Simulation summary

Sc2CoIn (P4/mmm) by DFT (PBEsol) -> formation energy -0.44 eV per atom
HfNi2Si2 (I4/mmm), Cu substituting for Ni, 25% Cu by DFT (PBEsol) -> density of states within about 0.4 eV of the Fermi level 0.438 states/eV per atom
Ti2Pt2Pd (P4/mbm) by r2SCAN meta-GGA -> density of states within about 0.4 eV of the Fermi level 0.619 states/eV per atom
InSiO3 (P-31m, trigonal) by DD-r²SCANH -> theoretical band gap 4.47 eV
(11-20) Co5Cu2 surface (R-3m, rhombohedral), film thickness 4.9 Å by DFT (PBEsol) -> density of states within about 0.2 eV of the Fermi level 0.955 states/eV per atom, spin polarisation near the Fermi level -60.48 %, largest spin moment on one atom 1.847 μB
Ni3Si (Pm-3m), (311) surface, 4.2 Å film by r²SCAN+rVV10 -> density of states within about 0.2 eV of the Fermi level 0.891 states/eV per atom
Hf5TaC4N2 (P-3m1, trigonal), neutral N vacancy (V_N), 36-site supercell by r2SCAN meta-GGA -> mean outward shift of the defect site's first shell of neighbours 0.067 Å, largest shift of a host atom 0.082 Å
Be2Zr (P6/mmm, hexagonal) by r2SCAN meta-GGA -> volume 13.7 Å³ per atom
CuMn4GaSe8 (I-4m2), neutral Se vacancy (next to 1 Ga and 3 Mn), 28-atom cell by HSE06 hybrid DFT -> density of states within about 0.4 eV of the Fermi level 0.278 states/eV per atom, spin polarisation near the Fermi level 99.72 %, net spin moment of the cell 32 μB, largest spin moment on one atom 4.333 μB
HfTi2SiO8 (Cmm2, orthorhombic), substitutional vanadium impurity at the Ti site (site 2 of 2), 1/4 substitution by DFT (PBEsol) (remark: doubtful) -> theoretical widest gap near the Fermi level 0.944 eV
HfZrTiS3Se3 (R3, rhombohedral) by MS2 -> mean electron effective mass 0.63 electron masses
YPt9Ga2 (P4/mmm, tetragonal), neutral Pt vacancy (V_Pt) (site 1 of 4), 24-site supercell by r2SCAN meta-GGA -> density of states within about 0.4 eV of the Fermi level 0.536 states/eV per atom
MgZn5GeO8 (Immm, orthorhombic) by SCAN+rVV10 -> volume 10.1 Å³ per atom
BaTiS4 (C2/c, monoclinic), substitutional Nb impurity at the Ti site (Nb_Ti), 1/8 substitution by MACE-MPA-0 (machine-learned potential) -> substitution energy 0.71 eV
HfPt2S6 (R-3, rhombohedral) by evGW0@r²SCAN -> theoretical smallest direct gap 2.500 eV
(010) Pt3Ni2Al surface (Cmmm, orthorhombic), film thickness 17.4 Å by DFT (PBEsol) -> density of states within about 0.2 eV of the Fermi level 1.203 states/eV per atom, spin polarisation near the Fermi level -49.91 %, largest spin moment on one atom 0.688 μB
CaScTiPt2 (I-4m2) by DFT-LDA -> density of states within about 0.2 eV of the Fermi level 0.868 states/eV per atom
(100) Ba8Ca surface (I4/mmm, tetragonal), film thickness 6.4 Å by r2SCAN meta-GGA -> density of states within about 0.2 eV of the Fermi level 2.173 states/eV per atom
BaHfAs2 (C2/m) by HISS -> density of states within about 0.4 eV of the Fermi level 0.076 states/eV per atom
TlInAs2P4Se12 (P1, triclinic) by DFT-LDA (remark: doubtful: it includes the strain energy of another functional's geometry) -> formation energy -0.05 eV per atom
Ga4Se3S (P-6m2, hexagonal) by rVV10 -> elastic constant C13 12.50 GPa, elastic constant C33 37.93 GPa, elastic constant C44 9.55 GPa, Poisson's ratio (Hill average) 0.259
Ni2ZnSn2Pb2 (Cm, monoclinic) by HISS -> density of states within about 0.4 eV of the Fermi level 0.311 states/eV per atom, energy of mixing from Ni2ZnSn4 and Ni2ZnPb4 in the R-3m structure 25.18 meV/atom
AgFeO2 (C2/c), (001) surface, 5.0 Å film by DFT (PBEsol) -> mean distance to the nearest neighbour 1.907 Å, distance between the film's outermost nuclei 3.362 Å, shortest distance between two atoms 1.828 Å
Pb6SnSe2Te5 (I4mm, tetragonal), substitutional As impurity at the Te site (As_Te) (site 1 of 5), As doping level: 10% by DFT (PBEsol) (remark: doubtful) -> net spin moment of the cell 0.250 μB, largest spin moment on one atom 0.125 μB